Computed values

According to SevenNet-0 (machine-learned potential), TlAu2Sb (Pm) has a formation energy of -0.1 eV per atom.